DFT results

interstitial H near the GeO2/Ge(110) interface (4.8 Å inside a-GeO2 from interface 2, O coordination number 1 (q = +1) and 1 (q = -1)) was studied in HSE06 (remark: one site in one model; one charge is only metastable; the H stays a proton, with its electrons on the stack's own atoms; its depth differs with its charge; this method missed its lab check), where its transition level above valence band of amorphous GeO2 (+1/-1) equals 4.22 eV and its transition level below conduction band of amorphous GeO2 (+1/-1) equals 0.96 eV.